Al (Fm-3m), cleavage through a sheet of Au on Al sites in the (111) plane, 3.63 Au per nm² or 1 per 4 primitive cells of the plane, neutral cell, cut between atomic planes 2.30 Å apart by RPBE on rescaled r2SCAN geometries (remark: not checked against measurements) → energy per unit cross-sectional area to cleave into two relaxed surfaces 1.363 J/m2